First-principles data

formula	space group	case	method	remark	result
Si dangling bond backed by three C near the nitrided SiO2/4H-SiC interface on the polar faces	-	0.7 Å into the 4H-SiC from interface 1, the Si face, (0001), of 4H-SiC against nitrided SiO2	HSE06 hybrid DFT	one site in one model	M_tot (spin) for charge state 0 1 Bohr magnetons; nearest-neighbor distance of the Si atom, to C, charge state 0 1.895 Å; Q(Si) from IAO analysis, charge state 0 0.75 e; Hirshfeld spin population of the most spin-polarized atom, Si, charge state 0 0.59 Bohr magnetons
an extra Ru atom in amorphous silicon oxycarbide with 9% C and no H	-	charge +1, Fermi level at mid-gap, mean over cells' lowest sites	r2SCAN+rVV10 on r2SCAN geometries	not checked against measurements; the glass is a bond-switching model	insertion energy relative to bulk Ru 4.27 eV; E_sol (ref. free Ru atom) -2.40 eV
glassy GeO2	-	reaction Ge-O + H2 → Ge-H + H-O of one molecule with one Ge-O bond, lowest obtained in a survey of bonds of the same type	PBE0-D3(BJ) on r2SCAN+rVV10 geometries	barely checked against measurements; a learned potential made the glass; probably about 0.2 eV too low, to judge by coupled cluster on molecules; reducing the cations instead may be far more favourable	reaction barrier measured from the free molecule and the empty glass 1.36 eV
solid Al(py)Br3	-	molecular crystal, space group P21/c, 4 formula units per primitive cell	rev-vdW-DF2	-	⟨Al–Br⟩ 2.305 Å; ⟨Al–N⟩ 1.949 Å; closest approach of bromine and hydrogen atoms in different molecules 2.80 Å; closest approach of bromine and carbon atoms in different molecules 3.62 Å; closest approach of bromine and nitrogen atoms in different molecules 3.52 Å; closest approach of bromine and aluminum atoms in different molecules 4.27 Å
isolated slab with 6 metal-atom layers built from bulk P42/nmc Hf0.5Zr0.5O2 in the (001) orientation	-	indexed with a = 3.6 Å, b = 3.6 Å, c = 5.2 Å, Hf and Zr on alternating planes, each surface with 1 × (2 Cl in place of one O) per 26 Å²	r2SCAN+rVV10	not checked against measurements; the film left that phase as it relaxed, and what it became depends on the search	⟨d_bond⟩ in cation layer 1 from the surface (both faces averaged) 2.142 Å; ⟨d_bond⟩ in cation layer 2 from the surface (both faces averaged) 2.130 Å; ⟨d_bond⟩ in cation layer 3 from the surface (both faces averaged) 2.118 Å
pseudomorphically strained Au thin film on an adsorbate-free TaC(100) substrate	-	3 ML film	r2SCAN+rVV10	-	work function Φ 5.04 eV; minimum first-layer–substrate C distance 2.17 Å; q_Bader per atom (first layer) -0.13 e; unsigned Hirshfeld spin moment per atom in the outermost layer 0.00 Bohr magnetons; d-band center of the top layer relative to the Fermi level -3.42 eV
α-cristobalite SiO2(101) with a surface fluorine density of 4.9 nm⁻²	-	etch step (*O)3SiF + CF4(g) → (*O)2SiF2 + *OCF3 (CF4 breaking the Si-O back bond), A_cell = 1.63 nm²	RPBE//r2SCAN+rVV10	not checked against measurements	initial-state adsorption energy E_ad (negative for binding) 0.16 eV; relative energy of the product (separated reactants = 0) 1.47 eV
amorphous Al2SiO5	-	reaction Si-O + HF → Si-F + H-O of one molecule with one Si-O bond, at one 1.57 Å bond picked for a low transition state, with the attacked Si bonded to 4 O, and the leaving O to 1 Si and 1 Al at an angle of 121° to the bond	rev-vdW-DF2 on r2SCAN+rVV10 geometries	the same calculation in r2SCAN+rVV10 missed its lab check on reaction energies; a learned potential made the glass; other bonds change too; the search is unsure in glasses with a metal; the attacked bond doesn't fully break	E(product) − E(empty glass) − E(free molecule) -0.63 eV
diamond cubic Si	Fd-3m	In on Si's site next to a vacancy of Si, in its lowest form at each charge	r2SCAN meta-GGA	-	ΔV_rel (q = +1, E_F = E_V) -11.0 Å3; defect relaxation volume in charge state +1 at E_F = E_CBM -13.9 Å3; change in formation energy per unit tensile biaxial strain in the (001) plane for charge state +1 with the Fermi level at the valence band maximum 85 meV/%; rate of change of the formation energy with uniaxial-stress tensile strain along [110], q = +1, Fermi energy at the valence band edge, lowest value over orientations -1 meV/%; strain coefficient of the formation energy (tension positive) for uniaxial loading along [110] with free lateral relaxation, most positive over orientations, charge +1, Fermi level at E_V 80 meV/%
gaseous IrHCl	-	name: chlorohydridoiridium	CCSD(T)//ωB97X-D3(BJ)	not checked against measurements; not a one-electron transition, so may not be a spectrum's first strong band	electron affinity (vertical) 1.75 eV
N on the O sublattice at the 180° domain boundary on (100) in polar orthorhombic Hf0.5Zr0.5O2 (Pca2_1, No. 29)	-	charge state -1, 4-fold O site, defect position (0.25, 0.25, 0.25) in the cell of the nonpolar parent phase, alternating cation layers along c, tetragonal pattern and polar-layer registry preserved, 1 defect/51 Å² of wall	LDA on r2SCAN+rVV10 geometries	not checked against measurements; the fixed cell favours places midway through a step; uncorrected for its images' field, which can attract the wall	energy of attraction between the defect and the domain wall (negative if they repel) -0.011 eV
orthorhombic Pca2_1 Hf0.5Zr0.5O2 doped with Sn on 6.25% of the cation sites, with uncompensated vacancies on 1.56% of the O sites	-	σ = 0, Hf15Zr15Sn2O63 SQS (one configuration), homogeneous P reversal through P4_2/nmc	HSE06 on r2SCAN+rVV10 geometries	not checked against measurements	energy barrier for polarization reversal 50.9 meV per formula unit
LuPb3	Pm-3m	r²SCAN geometry	LAK	-	average Fermi velocity 10.3 ×10⁵ m/s
amorphous In-Zn oxide (In:Zn = 1:1)	-	Zn atom (bonded to 4 O; 3.77 Å from the defect) at interstitial H (charge -1; as H on metal; nearest metals Zn at 1.6 Å, In at 1.9 Å, Zn at 2.4 Å, Zn at 2.7 Å and In at 2.8 Å)	r2SCAN meta-GGA	not checked against measurements; a learned potential made the glass; usually not the lowest form at this charge; without the cell's charged background, about 0.2 eV higher per unit of positive charge; with the core hole its sign may differ	initial-state Zn 1s core-level shift (CLS) from the mean Zn binding energy in the defect-free film 0.25 eV; initial-state Zn 1s core-level binding energy shift relative to the same atom in the defect-free structure 0.25 eV
diamond (C)	-	manganese substitutional, charge state -1	r2SCAN + T-matrix	not checked against measurements	ν_res for phonon scattering 8.9 THz
an isolated pair of neutral He and Ca atoms	-	lowest electronic state found, relative to the separate atoms	scalar-relativistic MP2	not checked against measurements	energy relative to the separated atoms at R = 0.05 Å 8188.6 eV; energy relative to the separated atoms at R = 0.07 Å 5229.8 eV; energy relative to the separated atoms at R = 0.1 Å 3121.4 eV; energy relative to the separated atoms at R = 0.125 Å 2210.4 eV; energy relative to the separated atoms at R = 0.15 Å 1649.8 eV; energy relative to the separated atoms at R = 0.2 Å 1019.9 eV
free-standing wurtzite (P6_3mc) GaN(10-10) slab with 6 cation layers	-	uncapped, lattice free to relax in plane, pre-relaxation areas	r2SCAN+rVV10	not checked against measurements	⟨d_bond⟩ in cation layer 1 from the surface (both faces averaged) 1.905 Å; ⟨d_bond⟩ in cation layer 2 from the surface (both faces averaged) 1.954 Å; ⟨d_bond⟩ in cation layer 3 from the surface (both faces averaged) 1.952 Å
clean Si(001)-2×1, strained by +1.5% in its plane	-	reaction Ga (second layer) + Si (top layer) → Ga (top layer) + Si (second layer) (direct exchange between the top two layers; the two bonded atoms swap places directly, with no adatom or vacancy to help), 2.44 nm² cell	HSE06-D3(BJ)//r2SCAN+rVV10	not checked against measurements; a bare dimer is flat rather than buckled in some state; its electronic state is in doubt; on this stretched face a flat dimer may be lower	reaction energy (ΔE_rxn) -0.43 eV; reaction energy to the product, at the best site found -0.57 eV
one Mo atom on free-standing monolayer 1T-PtS2 with one S vacancy in the upper face	-	at the transition state for passing through	r2SCAN+rVV10	-	sheet deformation energy 5.02 eV
amorphous indium gallium zinc oxide with an atomic ratio of In:Ga:Zn = 1:4:1	-	O atom (bonded to 3 In; 3.97 Å from the defect) at an O vacancy holding two H (charge 0; as two H on metals; the missing O was bonded to 3 Ga; nearest metals Ga at 1.8 Å, Ga at 2.0 Å, Ga at 2.4 Å, Ga at 2.8 Å and Zn at 3.2 Å)	r2SCAN meta-GGA	not checked against measurements; a learned potential made the glass; with the core hole its sign may differ	initial-state O 1s core-level shift (CLS) from the mean O binding energy in the defect-free film -0.29 eV; initial-state O 1s core-level binding energy shift relative to the same atom in the defect-free structure 0.03 eV
gaseous AsOBr3	-	name: tribromooxoarsenic	ωB97M-V//ωB97X-D3(BJ)	-	energy change of the cation on relaxation from the neutral geometry -0.67 eV; anion relaxation energy (E_relaxed − E_neutral geometry) -1.07 eV
*Al(CH3)2Cl2 + *Ir(CO)3 → *Ir(CH3)(CO)3 + *Al(CH3)Cl2 on the mixed Al/Ir-terminated IrAl(110) surface	-	-	rev-vdW-DF2	this method puts whole depositions too far uphill	reaction energy for separately adsorbed reactants and products -0.65 eV
gas-phase reaction Hf(MeCp)2(CH3)2 + HOSiH2OSiH2OH → Hf(OSiH2OSiH2OH)(MeCp)(CH3)2 + MeCpH	-	path: direct proton transfer from the second OH; second reactant: a molecular model of a pair of neighbouring silanols; surface modeled: silica; MeCpH: 1-methylcyclopentadiene	PW6B95-D3(BJ)//ωB97X-D3(BJ)	not checked against measurements; part of the path wasn't followed, so the barrier may be higher	H(TS) − ΣH(isolated starting reactants) at 298 K for step 1 of 2 on the singlet path 65.4 kJ mol⁻¹
CHC(CH)N adsorbed on Si-terminated CoSi2(111)	-	-	rev-vdW-DF2	this method missed its lab check	E_f [CH4(g)/NH3(g)/H2(g) reference] 4.37 eV
wurtzite GaN doped with 33.3% Sc on the cation sites	-	(0001) epitaxial film, -3% biaxial strain, alloy modeled by one Ga32Sc16N48 SQS, polarization reversal of 48 formula units along the lowest path found without constraints	r2SCAN+rVV10	-	transition-state cell volume normalized per cation site 24.49 Å3; transition-state c/a ratio 1.726; calculated band gap E_g (at the transition state) 2.7 eV
Si (Fd-3m) with B on 3.12% of the Si sites (1.5×10²¹ cm⁻³)	-	periodic array of neutral dopants, at the undoped r2SCAN lattice, no spin-orbit coupling	TASK on r2SCAN geometries	not checked against measurements	free-hole count per dopant 1
gas-phase dissociative ionization e⁻ + BMe(OMe) → B(OMe)⁺ + CH3 + 2 e⁻	-	-	r2SCAN-D4//ωB97X-D3(BJ)	not checked against measurements	0 K thermochemical limit for the reaction 11.24 eV
MoSi2	I4/mmm	free-standing 1.65 nm diameter [100] nanowire, 51 atoms per unit cell, composition Mo17Si34	r2SCAN meta-GGA	this method missed its lab check on elements' work functions; magnetic here, unlike the bulk, perhaps spuriously	work function 4.55 eV
splitting of adsorbed SiI2N(C(CH3)(NCH3))(CH3) into surface-bound SiI2 and N,N'-dimethylacetamidinate fragments on the CsCl-type RuSi(110) face terminated by both ruthenium and silicon	-	Me-amd: N,N'-dimethylacetamidinate	rev-vdW-DF2	not checked against measurements	reaction energy for separately adsorbed reactants and products 0.27 eV
fcc Al Σ3(111)[1-10] symmetrical tilt grain boundary with Ti solute	-	0.83 nm² per solute atom	r2SCAN meta-GGA	not checked against measurements; may depend on the cell's size	FS segregation energy with the solute in its most stable site on either fracture surface, substitutional site in bulk Al as zero (negative = bound) 0.10 eV
formation of surface-bound AlI2 and acac fragments from Al(acac)I2 adsorbed on the Al/Sc-terminated (111) facet of Al3Sc	-	acac: acetylacetonate	RPBE//rev-vdW-DF2	-	activation energy from the adsorbed reactant 0.51 eV; E_TS relative to the gas-phase reactant 0.45 eV
H-covered diamond(111)	-	neutral Sn atom on C's site, A_cell = 0.88 nm²	r2SCAN+rVV10	includes a rearrangement of the surface; its k-points omit Γ, so the gap may be too wide	highest occupied level of the slab (with Sn in the eighth atomic layer, relative to vacuum) -3.19 eV; lowest unoccupied level of the slab (with Sn in the eighth atomic layer, relative to vacuum) -0.59 eV